r²SCAN+rVV10 run on cubic CuBr(110)/tetragonal CdSiAs₂(110) heterojunction (remark: this method missed its lab check) finished: valence offset (film less substrate) = 0.36 eV, conduction offset (film less substrate) = 0.12 eV
r²SCAN+rVV10 with HSE06 band edges run on ZrS₃/In2Se3-oct bilayer finished: electron barrier from the lower sheet into the upper = 0.751 eV
a dielectric-dependent hybrid+SOC run on KTa₀.₅Nb₀.₅O₃/LaScO₃, coherently strained to (001)-oriented KNb₀.₇₅Sb₀.₂₅O₃ finished: hole barrier from the first layer into the second = -0.036 eV, calculated first layer's gap = 3.301 eV, calculated second layer's gap = 6.201 eV
r²SCAN+rVV10 with HSE06 band edges run on cubic ZnS(110)/cubic ZnTe(110) heterojunction finished: valence offset (film less substrate) = -1.38 eV, conduction offset (film less substrate) = -0.01 eV
dielectric-dependent PBE0 run on a-Nb₀.₆Ge₀.₄O₂.₃/Si insulator-semiconductor interface (remark: a learned potential made the glass; this method failed its lab check) finished: calculated insulator gap = 6.184 eV
DFT-r2SCAN run on ZrW₂/SiGe(100) stack finished: interface energy = 0.13 J/m²
DFT-r2SCAN run on a-Y₀.₉Er₀.₁O₁.₅/4H-SiC insulator-semiconductor interface (remark: a learned potential made the glass) finished: insulator density = 5.282 g/cm³, insulator's optical permittivity = 3.746
r²SCAN+rVV10 with dielectric-dependent hybrid r²SCAN band edges run on tetragonal ZnSnP₂(110)/B3 BeTe(110) heterojunction (remark: not checked against measurements) finished: valence offset (film less substrate) = 0.03 eV, conduction offset (film less substrate) = -0.91 eV
a dielectric-dependent hybrid+SOC run on CaZrO3/PbZrO3 on CaZrO3(001) (remark: this method failed a lab check: barrier for electrons) finished: electron barrier from the first layer into the second = -1.604 eV
r²SCAN+rVV10 run on hexagonal MoN(101̄0)/B1 MgO(100) (remark: this method failed a lab check: work of separation) finished: work of separation = 1.77 J/m²
HSE06+SOC run on InP/In₀.₈₁₂₅Ga₀.₁₈₇₅As₀.₄₃₇₅P₀.₅₆₂₅, coherently strained to (001)-oriented InP finished: electron barrier from the first layer into the second = -0.170 eV, hole barrier from the first layer into the second = -0.226 eV, calculated first layer's gap = 1.384 eV, calculated second layer's gap = 0.988 eV
r²SCAN+rVV10 with HSE06 band edges run on rhombohedral Ga₃PO₇(112̄0)/trigonal Tm₂O₂S(0001) heterojunction (remark: 4f levels left out) finished: valence offset (film less substrate) = -2.09 eV, conduction offset (film less substrate) = -0.76 eV
r²SCAN+rVV10 run on L12 Ni₃Si(111)/hexagonal MoTe₂(0001) (remark: this method failed a lab check: work of separation) finished: work of separation = 1.02 J/m²
r²SCAN+rVV10 run on Pm-3m PdCu3(110) on F-43m BN(110) (remark: this method failed a lab check: work of separation) finished: work of separation = 1.87 J/m²
DFT-HSE06 run on Ag(111) contact on Si(111) with interfacial Si replaced by In, 1.95 x 10^14 cm^-2 (remark: another sort of site lies lower; a lone dopant may differ; an idealized interface; the same calculation in r2SCAN failed its lab check) finished: energy relative to the main interface site (in place of Si, in the interior of Si) = 0.69 eV, energy relative to the main interface site (in place of Si, in the third atomic layer of Si) = 0.43 eV, energy relative to the main interface site (in place of Si, in the first atomic layer of Si) = 0.00 eV, energy relative to the main interface site (in place of Ag, in the first atomic layer of Ag) = -1.39 eV
r²SCAN+rVV10 run on orthorhombic ScAlN₂(010)/cubic Ir(100) (remark: an idealized interface; this method failed its lab check) finished: inverse interface capacitance with relaxed ions = -0.6 m²/F, added equivalent oxide thickness with relaxed ions = -0.2 Å